Computed values

We ran DFT-r2SCAN on Ta2AlB6 in P6/mmm and found that its E_f is -0.44 eV atom⁻¹. We ran SCAN on Sc2Al2S2F7 in I4/mmm and found that its E_f is -3.45 eV atom⁻¹.